{"compound": "Hf2ZrPdCu2Al3", "space_group": "Amm2", "method": "r2SCAN", "Fermi-level density of states g(E_F) in the presence of SOC [per eV per atom]": 0.39}
{"compound": "Ca2SbO2Se2", "space_group": "C2/m", "method": "r2SCAN", "Fermi-level density of states g(E_F) in the presence of SOC [per eV per atom]": 0.20}
{"compound": "ScTiCo2Sb2", "space_group": "Pmn2_1", "method": "HSE06", "computed band gap [eV]": 0.00}
{"compound": "CoAlCr4S8", "space_group": "F-43m", "method": "r2SCAN shifted to the HSE06 gap", "absorption coefficient at 589 nm from direct transitions [per μm]": 31, "maximum theoretical PV efficiency for a 0.5-micrometer-thick absorber (direct absorption only) [%]": 31.0}
{"compound": "YRh2Pd3", "space_group": "Cmmm", "method": "r2SCAN", "remark": "metallic, and in good metals electrons carry most of the heat", "Pugh's ratio B/G": 2.46, "longitudinal acoustic velocity [km s⁻¹]": 5.16, "transverse acoustic velocity [km s⁻¹]": 2.65, "average elastic wave velocity v_m [km s⁻¹]": 2.97, "Debye temperature [K]": 343, "minimum lattice thermal conductivity [W/m·K]": 0.87}
{"compound": "Cs5Au3F", "space_group": "I4/mcm", "method": "r2SCAN", "5p orbital population per Cs atom (occupied states)": 6.0, "occupied Cs 5p band centre relative to E_F [eV]": -10.74, "5d orbital population per Au atom (occupied states)": 9.9, "occupied Au 5d band centre relative to E_F [eV]": -4.26, "2p orbital population per F atom (occupied states)": 5.8, "occupied F 2p band centre relative to E_F [eV]": -5.45}
{"compound": "K2FePt2O6", "space_group": "C2/m", "method": "r2SCAN+U", "density of states effective mass for electrons [m0]": 3.4, "conduction band effective density of states N_c at 300 K [cm⁻³]": 1.6e+20, "energy separation to the next conduction band of the same spin [eV]": 0.06, "m_h* (DOS) [m0]": 23, "300 K effective density of valence-band states N_V [cm⁻³]": 2.7e+21, "spacing between the uppermost valence band and the next one of like spin [eV]": 0.79}
{"compound": "La5IrAg2", "space_group": "Pbam", "method": "r2SCAN", "width of the hyperbolic frequency range [eV]": 0.00, "⟨ε_2^inter⟩ (800–2500 nm)": 44}
{"compound": "HgGaPaO5", "space_group": "C2/c", "method": "r2SCAN", "volume [Å3/atom]": 16.9}
{"compound": "La3Ru4Ga4", "space_group": "I-43m", "method": "r2SCAN", "ε_2^inter(3 eV)": 17, "ε_2^inter(5 eV)": 7.9}
{"compound": "Ni6OF11", "space_group": "Cm", "method": "r2SCAN+U", "elastic constant C44 [GPa]": 29.5, "elastic constant C55 [GPa]": 69.7, "elastic constant C66 [GPa]": 28.2, "elastic constant C15 [GPa]": -3.9, "elastic constant C25 [GPa]": 33.3, "elastic constant C35 [GPa]": -1.2}
{"compound": "K2Zr(C2O4)3·2H2O", "space_group": "C2/c", "method": "r2SCAN+SOC", "valence-band spin-splitting energy [meV]": 0.00, "valence-band spin-splitting coefficient α [eV Å]": 0.00, "energy separation of the spin-split conduction bands [meV]": 0.00, "conduction band spin splitting parameter α_c [eV Å]": 0.00}
{"compound": "RbNa2PbF8", "space_group": "P2/m", "method": "HSE06", "computed min. direct gap [eV]": 4.53, "computed energy gap including spin-orbit interaction [eV]": 4.51}
{"compound": "CaB8O11(OH)4", "space_group": "P2_1", "method": "r2SCAN", "elastic constant C11 [GPa]": 60.7, "elastic constant C12 [GPa]": 6.5, "elastic constant C13 [GPa]": 12.9, "elastic constant C22 [GPa]": 53.7, "elastic constant C23 [GPa]": 25.6, "elastic constant C33 [GPa]": 169}
{"compound": "PtGa2I4Br4", "space_group": "C2/m", "method": "r2SCAN+rVV10", "abs(C_Q) for I [MHz]": 1031, "max. NQR freq. (I) [MHz]": 299}
{"compound": "YbFe4Al8", "space_group": "I4/mmm", "method": "r2SCAN", "ρ × λ (worst axis) [×10⁻¹⁶ Ω m²]": 24.7, "transport spin polarization P_t [%]": 21}